Simulation summary

Calculations on Fe substituting for Ga in AuGa2Se4 (P-42m) (1 in 8) with PET-OMat-S (machine-learned potential) yield a substitution energy of 1.23 eV.
Calculations on a two-dimensional structure of NbW₂S₅Te (No. 8) (1 layer) with rVV10 yield a cleavage energy of 0.47 J/m².